r2SCAN meta-GGA run on Ti5O9 [Cm] finished: decomposition energy ΔEd (compound minus competing phases) = 49 meV atom⁻¹